α-cristobalite SiO2(101) surface with 4.9 single silanol groups/nm², reaction O-SiH2(NEt2)* + NH3 → O-SiH(NH2)(NEt2)* + H2 (co-reactant's ligand exchange; following O-H* + SiH2(NEt2)2 → O-SiH2(NEt2)* + HNEt2; the grafted Si is bonded to one O of the surface), 1.63 nm² surface cell; transition-state theory on r²SCAN+rVV10 (remark: this method missed its lab check on barriers; a higher saddle may lie on the way); log10 of the rate constant of crossing the barrier in s⁻¹ (from the adsorbed state, 300 °C): 0.6; log10 of the rate constant of crossing the barrier in s⁻¹ (from the adsorbed state, 400 °C): 2.2